Calculated properties

MgO, Y replacing Mg, q = +1, n_def = 1 × 10²⁰ cm⁻³, no scattering by free carriers
functional: HSE06 (partly with r2SCAN force constants) + T-matrix and Boltzmann transport
remark: the same calculation in r2SCAN missed its lab check on dopants that give free carriers; the defect's scattering is probably a little low
⟨τph-def⁻¹⟩ at 2 THz: 0.62 ns⁻¹
⟨τph-def⁻¹⟩ at 3 THz: 4.0 ns⁻¹
⟨τph-def⁻¹⟩ at 4 THz: 25 ns⁻¹
⟨τph-def⁻¹⟩ at 6 THz: 180 ns⁻¹
⟨τph-def⁻¹⟩ at 8 THz: 97 ns⁻¹
⟨τph-def⁻¹⟩ at 12 THz: 180 ns⁻¹

c-BN, H replacing N, q = +2, n_def = 1 × 10²⁰ cm⁻³, no scattering by free carriers
functional: r2SCAN + T-matrix and Boltzmann transport
remark: this method missed its lab check on dopants that give free carriers; the defect's scattering is probably a little low
⟨τph-def⁻¹⟩ at 3 THz: 0.53 ns⁻¹
⟨τph-def⁻¹⟩ at 4 THz: 1.8 ns⁻¹
⟨τph-def⁻¹⟩ at 6 THz: 12 ns⁻¹
⟨τph-def⁻¹⟩ at 8 THz: 63 ns⁻¹
⟨τph-def⁻¹⟩ at 12 THz: 240 ns⁻¹
⟨τph-def⁻¹⟩ at 16 THz: 120 ns⁻¹

cubic BP, N replacing P, with 1 × 10²⁰ cm⁻³ of charge-neutral defects
functional: PBEsol (partly with r2SCAN force constants) + T-matrix and Boltzmann transport
remark: the same calculation in r2SCAN missed its lab check
⟨τph-def⁻¹⟩ at 1.5 THz: 0.013 ns⁻¹
⟨τph-def⁻¹⟩ at 2 THz: 0.041 ns⁻¹
⟨τph-def⁻¹⟩ at 3 THz: 0.21 ns⁻¹
⟨τph-def⁻¹⟩ at 4 THz: 0.68 ns⁻¹
⟨τph-def⁻¹⟩ at 6 THz: 5.8 ns⁻¹
⟨τph-def⁻¹⟩ at 8 THz: 29 ns⁻¹

bixbyite In2O3 [Ia-3, cubic], Se replacing O, with 1 × 10²⁰ cm⁻³ of charge-neutral defects
functional: HSE06 (partly with r2SCAN force constants) + T-matrix and Boltzmann transport
remark: the same calculation in r2SCAN missed its lab check
⟨τph-def⁻¹⟩ at 0.5 THz: 0.050 ns⁻¹
⟨τph-def⁻¹⟩ at 1 THz: 0.88 ns⁻¹
⟨τph-def⁻¹⟩ at 1.5 THz: 6.8 ns⁻¹
⟨τph-def⁻¹⟩ at 2 THz: 58 ns⁻¹
⟨τph-def⁻¹⟩ at 3 THz: 100 ns⁻¹
⟨τph-def⁻¹⟩ at 4 THz: 88 ns⁻¹

β-Si3N4 [P63/m], Ca on Si's site, charge -2, no free-carrier scattering, 1e20 defects/cm³
functional: PBEsol (partly with r2SCAN force constants) + T-matrix and Boltzmann transport
remark: the same calculation in r2SCAN missed its lab check on dopants that give free carriers; the defect's scattering is probably a little low; this method makes the pure crystal's conductivity far too high
⟨τph-def⁻¹⟩ at 2 THz: 15 ns⁻¹
⟨τph-def⁻¹⟩ at 3 THz: 260 ns⁻¹
⟨τph-def⁻¹⟩ at 4 THz: 240 ns⁻¹
⟨τph-def⁻¹⟩ at 6 THz: 240 ns⁻¹
⟨τph-def⁻¹⟩ at 8 THz: 200 ns⁻¹
⟨τph-def⁻¹⟩ at 12 THz: 150 ns⁻¹

AlN, Pb replacing Al, q = -1, n_def = 1 × 10²⁰ cm⁻³, no scattering by free carriers
functional: r2SCAN + T-matrix and Boltzmann transport
remark: this method missed its lab check on dopants that give free carriers; the defect's scattering is probably a little low
⟨τph-def⁻¹⟩ at 2 THz: 190 ns⁻¹
⟨τph-def⁻¹⟩ at 3 THz: 370 ns⁻¹
⟨τph-def⁻¹⟩ at 4 THz: 100 ns⁻¹
⟨τph-def⁻¹⟩ at 6 THz: 92 ns⁻¹
⟨τph-def⁻¹⟩ at 8 THz: 120 ns⁻¹
⟨τph-def⁻¹⟩ at 12 THz: 150 ns⁻¹

β-Ga2O3 [C2/m], Cu on Ga's site, octahedral Ga site, neutral, 2 unpaired electrons, 1e20 defects/cm³
functional: HSE06 (partly with r2SCAN force constants) + T-matrix and Boltzmann transport
remark: the same calculation in r2SCAN missed its lab check; leaves out scattering by the defect's spin or reorientation; the longest shear waves are probably too slow
⟨τph-def⁻¹⟩ at 1 THz: 0.056 ns⁻¹

α-Al2O3 [R-3c], interstitial N, charge -3, no free-carrier scattering, 1e20 defects/cm³
functional: r2SCAN + T-matrix and Boltzmann transport
remark: this method missed its lab check on dopants that give free carriers; the defect's scattering is probably a little low
⟨τph-def⁻¹⟩ at 2 THz: 1.0 ns⁻¹
⟨τph-def⁻¹⟩ at 3 THz: 6.4 ns⁻¹
⟨τph-def⁻¹⟩ at 4 THz: 36 ns⁻¹
⟨τph-def⁻¹⟩ at 6 THz: 300 ns⁻¹
⟨τph-def⁻¹⟩ at 8 THz: 230 ns⁻¹
⟨τph-def⁻¹⟩ at 12 THz: 270 ns⁻¹

AlAs, Be replacing Al, q = -1, n_def = 1 × 10²⁰ cm⁻³, no scattering by free carriers
functional: PBEsol (partly with r2SCAN force constants) + T-matrix and Boltzmann transport
remark: the same calculation in r2SCAN missed its lab check on dopants that give free carriers; the defect's scattering is probably a little low
⟨τph-def⁻¹⟩ at 0.5 THz: 0.0019 ns⁻¹
⟨τph-def⁻¹⟩ at 1 THz: 0.043 ns⁻¹
⟨τph-def⁻¹⟩ at 1.5 THz: 0.35 ns⁻¹
⟨τph-def⁻¹⟩ at 2 THz: 2.4 ns⁻¹
⟨τph-def⁻¹⟩ at 3 THz: 28 ns⁻¹
⟨τph-def⁻¹⟩ at 4 THz: 28 ns⁻¹

Ge, interstitial Zn atom, with 1 × 10²⁰ cm⁻³ of charge-neutral defects
functional: r2SCAN + T-matrix and Boltzmann transport
remark: this method missed its lab check; sensitive to a small gap between the defect's levels
⟨τph-def⁻¹⟩ at 0.5 THz: 0.052 ns⁻¹
⟨τph-def⁻¹⟩ at 1 THz: 1.2 ns⁻¹
⟨τph-def⁻¹⟩ at 1.5 THz: 41 ns⁻¹
⟨τph-def⁻¹⟩ at 2 THz: 79 ns⁻¹
⟨τph-def⁻¹⟩ at 3 THz: 45 ns⁻¹
⟨τph-def⁻¹⟩ at 4 THz: 81 ns⁻¹

zinc-blende BAs, vacancy on the B sublattice, q = -3, n_def = 1 × 10²⁰ cm⁻³, no scattering by free carriers
functional: r2SCAN + T-matrix and Boltzmann transport
remark: this method missed its lab check on dopants that give free carriers; a lower structure may have been missed; this charge state may not be the stable one
⟨τph-def⁻¹⟩ at 1.5 THz: 0.72 ns⁻¹
⟨τph-def⁻¹⟩ at 2 THz: 2.5 ns⁻¹
⟨τph-def⁻¹⟩ at 3 THz: 19 ns⁻¹
⟨τph-def⁻¹⟩ at 4 THz: 130 ns⁻¹
⟨τph-def⁻¹⟩ at 6 THz: 89 ns⁻¹
⟨τph-def⁻¹⟩ at 8 THz: 74 ns⁻¹

InAs, Er replacing In, with 1 × 10²⁰ cm⁻³ of charge-neutral defects
functional: HSE06 (partly with r2SCAN force constants) + T-matrix and Boltzmann transport
remark: the same calculation in r2SCAN missed its lab check
⟨τph-def⁻¹⟩ at 0.5 THz: 0.20 ns⁻¹
⟨τph-def⁻¹⟩ at 1 THz: 7.6 ns⁻¹
⟨τph-def⁻¹⟩ at 1.5 THz: 71 ns⁻¹
⟨τph-def⁻¹⟩ at 2 THz: 26 ns⁻¹